TASK run on Ga dangling bond (backed by two As and one O) with added O near the interface of Al2O3 on cation-terminated In0.5Ga0.5As(001), 0.4 Å into the In0.5Ga0.5As from interface 1, the upper cation-terminated (001) face of In0.5Ga0.5As against Al2O3 (remark: one site in one model; one charge is only metastable; a lower structure may be missing; the passivant also bonds to other atoms; includes a wider rearrangement of the stack; the same calculation in HSE06 missed its lab check) finished: defect transition level (+1/-1) above E_V of In0.5Ga0.5As = -0.07 eV, defect transition level (0/-1) above E_V of In0.5Ga0.5As = -0.31 eV